Computed values

Q: What does MACE-MPA-0 (machine-learned potential) give for a neutral O interstitial in Ba4Au3Al [Pmm2] (32-atom cell, from the pure elements)?
A: The E_f is -5.0 eV.

Q: What does PBEsol give for a (101) film of La2PdGa10 (about 13 Å thick (on the ordered crystal's own axes), with Ge for the outermost Ga)?
A: The work function Φ is 4.2 eV.

Q: What does r2SCAN give for Cu incorporated on the Ca sublattice (CuCa) (site 3 of 3) in breyite (monocalcium silicate) (substituted fraction x = 1/6)?
A: The cell parameter a is 6.755 Å, the b is 6.658 Å, the unit-cell parameter c is 9.296 Å and the volume change per atom is 0.715 %.

Q: What does r2SCAN give for the strontium lutetium oxide Sr3Lu4O9 [R3]?
A: The mean atomic volume is 15 Å³ per atom.

Q: What does r2SCAN give for Pt incorporated on the Ti sublattice (Pt(Ti)) (site 3 of 4) in titanium vanadium oxide TiVO3 [P1] (substituted fraction x = 1/8) (remark: not the ground state)?
A: The D(E) averaged from about 0.4 eV below to about 0.4 eV above EF is 0.298 states/eV per atom, the near-EF spin polarization is 54.52 % and the maximum local spin moment is 1.956 μ_B.

Task: estimate the PBEsol result for intermetallic Pd2NiAu(11-20) [R-3m] (slab thickness = 9.6 Å) (remark: doubtful).
Answer: near-EF spin polarization -71.01 %

Task: estimate the rev-vdW-DF2 result for Bi8SeS5Te6 [Pm] (remark: doubtful: the gap is so narrow that the bands may be inverted).
Answer: electron effective mass 0.15 m_e

Q: What does HSE06 give for the potassium manganese iodide K2MnI5 [I4mm]?
A: The calculated Eg is 0.5 eV.

Task: estimate the PBEsol result for a neutral Gd monovacancy (VGd) in gadolinium tin oxide GdSnO [P4/nmm] (24-atom simulation cell) (remark: doubtful).
Answer: D(E) averaged from about 0.4 eV below to about 0.4 eV above EF 0.325 states/eV per atom

Q: What does r2SCAN give for the (11-20) surface of platinum cobalt germanide PtCoGe [P3m1] (slab thickness = 4.0 Å) (remark: doubtful)?
A: The γ_surf is 1.2 J/m².

Q: What does PBEsol give for intermetallic Ta2VFe [Fm-3m]?
A: The mean atomic volume is 14 Å³ per atom.

Q: What does rSCAN give for VMoSi2Ge2 [Aem2] (remark: doubtful: it includes the strain energy of another functional's geometry)?
A: The ΔHf is -0.2 eV per atom.

Task: estimate the rVV10 result for a sheet of ZrMoTe4 [Cm] (2 layers).
Answer: cleavage energy Ecl 0.5 J/m²

Task: estimate the GAM result for neutral antisite Ga on the P sublattice (GaP) (next to 1 Ga and 3 In) in indium gallium phosphide InGa2P3 [Pmn2_1] (24-atom simulation cell) (remark: doubtful).
Answer: net spin magnetisation per cell 0.243 μ_B and maximum local spin moment 0.035 μ_B

Q: What does r2SCAN give for a film, in (10-10) orientation, of intermetallic Fe6Co5Ni (slab thickness ca. 10 Å, Miller indices {211} in the underlying cubic lattice, Pt substitution at the outermost Fe positions)?
A: The net spin moment is 2.1 Bohr magnetons per atom.

Q: What does PBEsol give for NaAg2Cl3 [I4/mmm]?
A: The bulk modulus K is 45 GPa.

Task: estimate the vdW-DF3-opt2 result for Al incorporated on the Sc sublattice (AlSc) (site 3 of 4) in yttrium scandium nitride YSc7N8 [Pmmm] (substituted fraction x = 1/14).
Answer: calculated energy gap between occupied and unoccupied states 0.061 eV

Task: estimate the SevenNet-l3i5+D3(BJ) (machine-learned potential) result for Sn substituting for Sb (8-fold site) in NaInSb [P1] (1 in 12) (remark: doubtful).
Answer: substitutional energy 0.4 eV

Q: What does HSE06 give for the gold tin indium selenide AuSnInSe3 [Cmcm]?
A: The calculated widest band gap in the vicinity of the Fermi level is 0.848 eV and the calculated energy gap between occupied and unoccupied states is 0.848 eV.

Q: What does PBEsol give for the (0 0 1) surface of vanadium tantalum oxide VTaO4 [P2_1/c] (slab thickness = 7.5 Å)?
A: The net spin moment is 0.3 Bohr magnetons per atom.

Q: What does PBEsol give for intermetallic Co2PdNi3(1 0 0) [C2/m] (slab thickness = 8.2 Å)?
A: The D(E) averaged from about 0.2 eV below to about 0.2 eV above EF is 1.321 states/eV per atom, the near-EF spin polarization is -78.17 % and the maximum local spin moment is 1.887 μ_B.

Q: What does HSE06 give for Zn incorporated on the Al sublattice (ZnAl) in intermetallic MgCu6Al [P-6m2] (substituted fraction x = 1/6)?
A: The substitutional energy is 0.5 eV.

Task: estimate the HSE06 result for Ge2Si [C2].
Answer: calculated widest band gap in the vicinity of the Fermi level 1.301 eV and calculated energy gap between occupied and unoccupied states 1.301 eV

Task: estimate the r2SCAN result for Mn substituting for Co (site 1 of 2) in Co3NiSi8 [P4/mmm] (1 in 12).
Answer: D(E) averaged from about 0.4 eV below to about 0.4 eV above EF 0.327 states/eV per atom

Q: What does r2SCAN give for intermetallic PdNiIn2(1 1 0) [Fm-3m] (slab thickness = 9.0 Å)?
A: The work function Φ is 4.5 eV.

Task: estimate the LDA result for the (0 1 0) surface of copper zinc gallium selenide CuZnGaSe3 [Cm] (slab thickness = 4.0 Å).
Answer: valence band maximum below the vacuum level 5.4 eV

Task: estimate the PET-OMat-S (machine-learned potential) result for Sb incorporated on the Sn sublattice (SbSn) (site 3 of 6) in Sn6GeSi5 [Pm] (substituted fraction x = 1/12).
Answer: substitutional energy 0.1 eV

Q: What does PBEsol give for the (11-20) surface of VGe2 [P6222] (4.0 Å film)?
A: The D(E) averaged from about 0.2 eV below to about 0.2 eV above EF is 0.710 states/eV per atom.

Q: What does PBEsol give for intermetallic Co6AlAgCu6 [Pm]?
A: The calculated density is 8.872 g/cm3, the average nearest-neighbor distance ⟨dNN⟩ is 2.476 Å, the cell parameter a is 4.356 Å, the b is 2.563 Å, the unit-cell parameter c is 14.68 Å and the angle between the a and c axes of the conventional cell is 96.54 deg.

Task: estimate the r²SCAN+rVV10 result for a sheet of Zr2Pt3Se10 [C2/m] (1 layer).
Answer: cleavage energy Ecl 0.3 J/m²

Q: What does HSE06 give for H incorporated on the O sublattice (HO) (next to 4 La) in pyrochlore lanthanum stannate (substituted fraction x = 1/28) (remark: doubtful)?
A: The net spin magnetisation per cell is 0.500 μ_B and the maximum local spin moment is 0.050 μ_B.

Q: What does PBEsol give for U2SbN2(1 0 0) [I4/mmm] (slab thickness = 3.8 Å)?
A: The work function Φ is 4.1 eV.